1. IrRhPt4Al8 (P2/m): vdW-DF-C09 (remark: doubtful: it includes the strain energy of another functional's geometry) energy of mixing from RhPt2Al4 and IrPt2Al4 in the R-3m structure 0.246 meV/atom